AcRu₂Ga₂ [I4/mmm] by DFT-r2SCAN → volume 19.7 Å³ per atom